DFT results

Compound; Space group; Method; Density of states within about 0.2 eV of the Fermi level [states/eV per atom]; Mean Fermi velocity [10⁵ m/s]
Ir3Si; Pm-3m; AM05; 0.934; 3.000